Computed values

Q: What does r2SCAN+rVV10 with HSE06 band edges give for ditellurium pentoxide (10-1) (P2_1) with a SmRh(110) (Pm-3m) overlayer, coincidence cell 3 (remark: this method failed a lab check: a barrier's change between two metals on one substrate; 4f levels left out)?
A: The electron barrier is 0.192 eV and the hole barrier is 3.14 eV.

Task: estimate the r2SCAN+rVV10 with HSE06 band edges result for polar orthorhombic hafnia-structured zirconia(110) with a copper(111) overlayer.
Answer: electron barrier 2.25 eV
Experimentally, Cu on ZrO2 has a Schottky barrier for electrons of 3.25 eV (ALD film on (100) Si, internal photoemission).

Task: estimate the r2SCAN with HSE06 band edges result for PtGa2 on ZnSe(001) (remark: this method failed a lab check: a barrier's change between two contacts on one III–V crystal; this method failed a lab check: a barrier's change between two nitrides or other such compounds on Si or Ge).
Answer: electron barrier 1.02 eV and hole barrier 1.27 eV

Q: What does r2SCAN+rVV10 with HSE06 band edges give for Pm-3n Cr3Si(110) on F-43m GaAs(110) (remark: this method failed a lab check: a barrier's change between two metals on one substrate)?
A: The electron barrier is 0.678 eV and the hole barrier is 0.628 eV.

Q: What does r2SCAN with HSE06 band edges give for the titanium carbide–silicon(100) interface (remark: this method failed a lab check: a barrier's change between two nitrides or other such compounds on Si or Ge)?
A: The electron barrier is 0.235 eV and the hole barrier is 0.884 eV.

Q: What does r2SCAN+rVV10 with HSE06 band edges give for barium titanate (100) (Amm2) with an iron(II,III) oxide (100) (Fd-3m) overlayer (remark: this method failed a lab check: a barrier's change between two metals on one substrate)?
A: The electron barrier is 0.258 eV and the hole barrier is 3.26 eV.

Q: What does r2SCAN+rVV10 with HSE06 band edges give for bismuth oxybromide (001) (P4/nmm) with a nickel monoaluminide (110) (Pm-3m) overlayer (remark: this method failed a lab check: a barrier's change between two metals on one substrate)?
A: The electron barrier is -0.229 eV and the hole barrier is 3.02 eV.

Task: estimate the r2SCAN+rVV10 with HSE06 band edges result for magnesium stannide (111) (Fm-3m) with a PdCoO2(01-15) (R-3m) overlayer (remark: this method failed a lab check: a barrier's change between two metals on one substrate).
Answer: electron barrier 0.150 eV and hole barrier -0.109 eV

Q: What does r2SCAN+rVV10 with HSE06 band edges give for zinc oxide (11-20) (P6_3mc) with a dinickel germanide (001) (Pnma) overlayer (remark: this method failed a lab check: a barrier's change between two metals on one substrate)?
A: The electron barrier is 0.114 eV and the hole barrier is 2.41 eV.

Q: What does r2SCAN+rVV10 with HSE06 band edges give for YCuO2(10-10) (P6_3/mmc) with a niobium phosphide (101) (I4_1md) overlayer (remark: this method failed a lab check: a barrier's change between two metals on one substrate)?
A: The electron barrier is 1.78 eV and the hole barrier is 2.15 eV.

Q: What does r2SCAN+rVV10 with HSE06 band edges give for Fm-3m ThN(111) on Pbcm PbO(100) (remark: this method failed a lab check: a barrier's change between two metals on one substrate)?
A: The electron barrier is 0.200 eV and the hole barrier is 2.70 eV.

Task: estimate the r2SCAN with hybrid band edges result for the gallium nitride/amorphous Y0.8Si0.2O1.6 interface (remark: a learned potential made the glass; this method failed a lab check: barrier for electrons).
Answer: electron barrier 2.17 eV